First-principles data

Formula & Symmetry & Case & Method & Remark & Result \\
\hline
Ga$_3$AlSb$_4$ & P3m1, trigonal & point defect As$_{\mathrm{Sb}}$ (site 1 of 4), 1 in 16 & MACE-MPA-0 (machine-learned potential) & - & substitution energy -0.21 eV \\
Sb$_4$Sn$_3$Ge$_5$ & P2, monoclinic & - & DFT-PBE & doubtful: the cell and its end members may not have kept one structure & energy of mixing from SbSn2 and SbGe2 in the P2 structure 8.388 meV/atom \\